rhombohedral As2 Sn1 Zn1 (R3m) by DFT-LDA => density of states within about 0.4 eV of the Fermi level 0.105 states/eV per atom